Task: estimate the HISS result for Zr₂Ta₂MoC₅ in Imm2.
Answer: near-Fermi-level density of states (DOS, window half-width ≈ 0.2 eV) 0.239 states/eV per atom

Q: What does DFT (r2SCAN) give for Nb₃WMo₈ in Immm?
A: The cell length a is 4.501 Å, the cell parameter along the b axis is 9.017 Å, the lattice constant c is 9.571 Å, the crystal density is 10.52 g/cm3, the mean NN distance is 2.732 Å and the minimum atomic pair distance r_min is 2.710 Å.

Q: What does hybrid DFT (HSE06) give for a (0001)-oriented surface of AgIn₁₂Bi₆ in R-3 (9.2 Å film)?
A: The theoretical Eg is 0.00 eV.

Q: What does HSE06+D3(BJ) give for a Nb atom occupying a Se lattice site (Nb_Se) (site 1 of 2) in gamma-InSe (1 in 14) (remark: doubtful)?
A: The theoretical largest eigenvalue gap in the neighborhood of the Fermi level is 0.766 eV and the theoretical occupied-unoccupied gap is 0.766 eV.
Measurements on undoped InSe (γ, R3m) find a band gap of 1.29 eV.

Task: estimate the DFT (r2SCAN) result for a Zr atom occupying a La lattice site (Zr_La) (8-fold site) in SrMg₄La₅ in P4/mmm (1 in 20).
Answer: near-Fermi-level density of states (DOS, window half-width ≈ 0.4 eV) 1.094 states/eV per atom

Task: estimate the DFT (r2SCAN) result for a substitutional Nb atom (Nb_Sn) in α-Sn in Fd-3m (12.5% Nb).
Answer: cell length a 6.529 Å, average distance from the dopant site to its 4 nearest neighbors 2.753 Å and volumetric strain based on volume per atom -1.713 %

Task: estimate the hybrid DFT (HSE06) result for Ag substituting for Ir in TiIr2Al8 in Immm (1 in 6).
Answer: substitution energy 2.84 eV

Task: estimate the PBEsol+DMFT result for GdCr2Si2 in I4/mmm.
Answer: largest long-lived d-shell local moment in the paramagnetic state 1.058 Bohr magnetons, largest instantaneous d-shell magnetic moment 2.250 Bohr magnetons and quasiparticle mass enhancement factor m*/mb 2.094